Simulation summary

PBEsol gives Cd2AsI (I-42d) a calculated direct band gap of 0.60 eV and a calculated band gap with SOC of 0.44 eV.
HSE06 gives RuSiSe (Pmn21) a calculated direct band gap of 1.53 eV and a calculated band gap with SOC of 1.07 eV.
r2SCAN gives Be2TiO4 (Cmmm) a calculated direct band gap of 1.23 eV.
HSE06 gives Pb2AlTaO6 (Fm-3m) a calculated direct band gap of 3.76 eV.
HSE06 predicts that HfGe2N4 (P4122) has a calculated direct band gap of 1.69 eV, a calculated band gap with SOC of 1.65 eV, a theoretical density of 8.19 g/cm³ and an energy above the lowest-energy combination of other phases of 224 meV atom⁻¹.
HSE06 predicts that Ca3Zn3Sb4 (I-43d) has a calculated direct band gap of 1.10 eV.
r2SCAN predicts that Pt2ThS4 (I41/a) has a calculated direct band gap of 1.25 eV.
HSE06 predicts that Mn2AsF (I212121) has a calculated direct band gap of 0.55 eV.